Computed values

| Crystal | Symmetry | Functional | Result |
|---|---|---|---|
| RaGa2Br6 | R3 | r2SCAN+rVV10 | NN Ga–Br separation 2.39 angstrom; NN Ra–Br separation 3.34 angstrom |
| C20H18Cl4N8Pd2 | P-1 | r2SCAN+rVV10 shifted to the HSE06 gap | long-wavelength index of refraction 1.81; ε∞ 3.29; refractive index at 589 nm 1.86; birefringence in the long-wavelength limit 0.231; double refraction for 589 nm light 0.252; Abbe number 28 |